Computed values

Within r2SCAN, AgCu2SbS4 (space group I-42m, tetragonal) is found to have a ρ of 4.83 g/cm³, an energy above the convex hull of competing phases of 18 meV atom⁻¹ and an E_coh per atom of 3.39 eV atom⁻¹. Ag8CrSn3Te4S8 (space group Fmm2) was studied in r2SCAN+rVV10, where its volume per atom equals 26.0 Å³ per atom. Zr3CuN (space group Cmcm, orthorhombic) was studied in r2SCAN, where its volume per atom equals 16.6 Å³ per atom. Bi12MnIn3O28 (space group P1, triclinic) was studied in r2SCANh, where its formation energy per atom equals -1.25 eV atom⁻¹. Within r2SCAN, Er3Cu3Sb4 (space group I-43d, cubic) is found to have a bulk modulus B of 85 GPa. Within r2SCAN+U, Sr16MnV7O32 (space group Pmmm) is found to have a ρ of 5.20 g/cm³. The (1 0 2) facet of SrYPd2 (space group P4/mmm, tetragonal) was studied in r2SCAN+rVV10, where its workfunction equals 2.93 eV. Within G₀W₀@r2SCAN, Zn2OS (space group I-42d, tetragonal) (start: r²SCAN) is found to have a smallest direct quasiparticle gap from G0W0 on top of r2SCAN of 2.84 eV and an energy of the minimum direct gap above Eg in r²SCAN-based G₀W₀ of 0.00 eV. HgPt2S3 (space group R-3m, rhombohedral) was studied in HSE06, where its calculated minimum direct band gap equals 0.91 eV and its calculated Eg^SOC equals 0.00 eV. Within r2SCAN, the (11-20) facet of rhombohedral perovskite lanthanum aluminium oxide (remark: on (11−20), nearest to Al and O) is found to have a ΔE‡_diss(H2*, r²SCAN) of 0.54 eV, a r2SCAN H2(g) dissociative chemisorption barrier of 0.444 eV, a r2SCAN dissociative adsorption energy of H2 (adjacent fragments) of -0.43 eV and a r2SCAN saddle-point energy for H2 dissociation of 0.44 eV. Within the study of a defect (r2SCAN+rVV10, against HSE06's band edges), Zn in an interstitial position (Zn(i)) in Rb2US4 (space group I4/mmm, tetragonal) is found to have an energy of formation of the defect with the Fermi energy at the gap centre, in the growth limit that favours it of 0.81 eV and an interstitial E_f at EF = Eg/2 (elemental chemical potential) of -1.01 eV. Within r2SCAN, with faces that a learned potential relaxed and DFT didn't, Sc3ZrO6 (space group P2_1/m, monoclinic) is found to have a formation energy of a 5 nm nanoparticle from MLIP-relaxed slabs (no DFT relaxation) of -3.530 eV atom⁻¹. Ca5Al2Bi6 (space group Pbam) was studied in HSE06 with spin-orbit coupling, where its calculated electronic band gap equals 0.00 eV. Within an optimally tuned hybrid (PBE-based), α-dipotassium tetrabromozincate is found to have an optimally tuned short-range exact-exchange fraction of 49.3 % and a spread of the WF selected for tuning of 1.78 Å². HfZr2Se6 (space group P-3m1) was studied in DD-r2SCANH with spin-orbit coupling, where its calculated electronic band gap equals 0.96 eV. Within r2SCAN, a dilute As solute in PtSi2 (space group Pnnm) is found to have an As solution energy E_sol of -0.04 eV, a solution energy of As referenced to its chemical potential at saturation of 0.26 eV and a volume change per As solute atom of 2.5 Å^3. Within r2SCAN, the (01-18) surface of Zr3NbC4 (space group R-3m) is found to have a surface formation energy of 1.58 J m⁻². Within r2SCANh, PbZn15Si8O32 (space group P1) is found to have a volume per atom of 12.7 Å³ per atom. BaSrZr2O6 (space group P4/mmm, tetragonal) (face: (1 1 0)) was studied in a search for surface states (r2SCAN) (remark: the crystal distorts in a learned potential), where its calculated part of the energy gap Eg taken up by surface states equals 0.14 eV, its calculated intrusion of filled surface bands into the bulk gap equals 0.14 eV and its calculated in-gap extent of unoccupied surface states below the bulk CBM equals 0.00 eV. Within r2SCAN, the (001) surface of HoNbGe (space group P4/nmm) is found to have a r2SCAN molecular adsorption energy of N2 of -1.12 eV. Fe47AlGe16 (space group I4/mmm, tetragonal) was studied in r2SCAN, where its volume per atom equals 12.3 Å³ per atom. Within r2SCAN, TmTaGe (space group P4/nmm, tetragonal) is found to have a shear modulus of 62 GPa and an E-modulus of 160 GPa. MnPd2 (space group Cmmm, orthorhombic) was studied in r2SCAN, where its volume per atom equals 14.8 Å³ per atom. Within r2SCAN, palmierite-type tristrontium phosphate is found to have a ρ of 4.53 g/cm³, an energy above the convex hull of competing phases of -48 meV atom⁻¹ and an E_coh per atom of 5.83 eV atom⁻¹. Measurements on it find a density of 4.53 g/cm³ (trigonal). Mg4(CN2)N2 (space group Pnma, orthorhombic) was studied in HSE06, where its calculated minimum direct band gap equals 3.23 eV. Ca5ZnO6 (space group C2/m) was studied in r2SCAN, where its bulk modulus B equals 124 GPa. Mg2Ge2As3P (space group C2, monoclinic) was studied in derived from a search for surface states (r2SCAN), where its surface-to-bulk band gap ratio (semilocal DFT) equals 61 %. The (1 1 1) facet of MnFeGa2 (space group P4/mmm, tetragonal) was studied in RPBE, where its ΔE_N (RPBE) equals 0.23 eV. The (3 1 0) facet of La3Pd6Al2 (space group Im-3m, cubic) was studied in r2SCAN, where its surface formation energy equals 1.22 J m⁻². Within r2SCAN, Cs2MgBr4 (space group I4/mmm, tetragonal) is found to have a r2SCAN electronic dielectric constant of 2.87. Nd2SiS (space group I4_1/amd, tetragonal) was studied in r2SCAN+rVV10, where its volume per atom equals 25.7 Å³ per atom. bismuth magnesium titanate (space group R3, rhombohedral) was studied in r2SCAN+rVV10, where its bulk modulus B equals 109 GPa.